Simulation summary

Crystal; Case; Functional; Remark; Result
gaseous CHFCl; name: chlorofluoromethyl radical; CCSD(T)//ωB97X-D3(BJ); -; "first adiabatic ionization energy 8.41 eV; adiabatic electron affinity 1.15 eV"
gaseous RuF2(OH); name: difluoro(hydroxo)ruthenium; B2GP-PLYP-D3(BJ)//ωB97X-D3(BJ); not checked against measurements; "first adiabatic ionization energy 9.64 eV; vertical electron affinity (VEA) 2.13 eV"
gaseous ZnEt(NMe2); name: (dimethylamido)(ethyl)zinc; CCSD(T)//ωB97X-D3(BJ); "not checked against measurements; a structure keeps a stray imaginary mode"; first adiabatic ionization energy 7.37 eV
gaseous SiCl(SMe2); name: chloro(dimethyl sulfide)silicon; ωB97M-V//ωB97X-D3(BJ); not checked against measurements; first adiabatic ionization energy 6.05 eV